Task: estimate the LDA result for Cd2SSe3Zn2 in Amm2.
Answer: calculated largest gap near E_F 0.754 eV and calculated HOMO-LUMO gap 0.754 eV

Q: What does PBEsol give for neutral antisite palladium on the scandium sublattice (Pd_{Sc}) in Cr2Pd9Sc in P4/mmm (48-atom host supercell, chemical potentials taken from the elemental phases) (remark: not the ground state)?
A: The defect formation energy is 3.51 eV.

Q: What does HSE06 give for the (11-20) surface of LaPd2Ga in R-3m (4.4 Å film)?
A: The WF is 3.76 eV.

Q: What does r²SCAN give for a neutral N vacancy (site 4 of 5) in HfZr3NbN5 in R3m (30-atom cell, from the pure elements)?
A: The defect formation energy is 3.48 eV.

Q: What does PET-OMAD-S (machine-learned potential) give for neutral antisite platinum on the silver sublattice (Pt_{Ag}) in AgBi6Pt in R-3 (32-atom host supercell, chemical potentials taken from the elemental phases)?
A: The defect formation energy is -0.95 eV.

Q: What does WC give for AgAuMgPt in P2/m (remark: doubtful)?
A: The density of states within about 0.4 eV of the Fermi energy is 0.355 states/eV per atom.

Task: estimate the r²SCAN result for a chromium-on-magnesium substitution (Cr_{Mg}) in geikielite (MgO3Ti) (1/14 substitution).
Answer: cell parameter a 5.053 angstrom, unit-cell edge length c 13.86 angstrom, average distance from the dopant site to its 6 nearest neighbors 2.038 angstrom and relative change in volume per atom -0.133 %

Task: estimate the r2SCAN+rVV10 result for a 2D sheet of ClIPb in P3m1 (1-layer-thick film).
Answer: cleaving energy 0.17 J/m²

Q: What does r²SCAN give for the (11-20) facet of Pb2SSnTe2 in P-3m1 (film 8.8 angstroms in thickness)?
A: The specific surface energy is 0.24 J/m².

Q: What does LDA give for 1T-S2Sn?
A: The mean atomic volume is 21.6 Å3/atom.

Q: What does OFR2 give for a neutral O vacancy (5-fold site) in Ca6VO8 in I4/mmm (30-atom cell) (remark: doubtful: the average over energy may be far from the value at the Fermi level itself, and can even change the other way)?
A: The density of states within about 0.4 eV of the Fermi energy is 0.174 states/eV per atom.

Task: estimate the PBEsol result for FeO6YZn in P312.
Answer: maximum site-projected spin moment 2.015 μB

Q: What does r2SCAN+D3(BJ) give for AsBe13Te12 in P-1 (middle pair) (remark: doubtful)?
A: The pair interaction energy (negative = attractive) is 0.028 eV.

Task: estimate the MACE-MPA-0 (machine-learned potential) result for the (11-20) facet of AsGa2In2Sb3 in P3m1 (film 11.0 angstroms in thickness).
Answer: specific surface energy 0.31 J/m²

Q: What does HISS give for the (010) facet of CaO4Sr in C2/m (film 9.5 angstroms in thickness)?
A: The calculated energy gap is 4.61 eV.

Task: estimate the optPBE-vdW result for the (001) facet of FeSc4Te in C2/c (film 7.6 angstroms in thickness) (remark: doubtful: it includes the strain energy of another functional's geometry).
Answer: specific surface energy 1.23 J/m²